## CrTi₄S₈ in No. 12
r²SCAN results
shear modulus: 48 GPa
Young's modulus: 115 GPa

## Zn₂FeGaTi₂(PO₄)₆ in No. 146
r²SCAN+U results
remark: the magnetic order is undecided
largest atomic moment: 4.01 μB
magnetisation: 0.14 T
lead of parallel spins over the best other order: 0.0 meV per magnetic atom